Computed values

Q: What does rev-vdW-DF2 give for the band of the rock of OH2 bonded to La (mixed with the wag of OH2 bonded to La; one mode per cell) at the reacting site before the step La-O-H* + HfCl4 → La-O-HfCl3* + HCl (earlier: LaCp3 binds at O-H and loses Cp as CpH, then H2O replaces the grafted group's Cp with OH, releasing CpH (twice)) on (101)-oriented alpha-cristobalite SiO<sub>2</sub> with 4.9 Q3 Si-OH surface sites per nm² (A<sub>cell</sub> = 1.6 nm²) (remark: not checked against measurements; other bonds also changed, which the equation doesn't show; less sure, as it couples to atoms that were held)?
A: The per-cell infrared absorption intensity for light polarized normal to the surface is 41 km/mol.